Calculated properties

Ca<sub>2</sub>Au<sub>3</sub>Ga (Pmm2, orthorhombic)
functional: PBEsol
mean density of states in a window of roughly ±0.2 eV centred on E<sub>F</sub>: 0.489 states/eV per atom
Hill shear modulus: 22.90 GPa
modulus of elasticity (Hill average): 61.33 GPa
Poisson's ratio (Voigt–Reuss–Hill average): 0.339
polycrystalline longitudinal sound velocity: 3.131 km/s
transverse elastic wave velocity in the polycrystal: 1.545 km/s

MoAs<sub>2</sub> (molybdenum diarsenide) (C2/m, monoclinic), (001) biaxial strain, ε = +1.6%
functional: r2SCAN+SOC
mean density of states in a window of roughly ±0.2 eV centred on E<sub>F</sub>: 0.377 states/eV per atom